First-principles data

MgCdSTe(11-20) slab in R3m, 4.3 Å slab; RPBE+D3; VBM depth below vacuum: 5.91 eV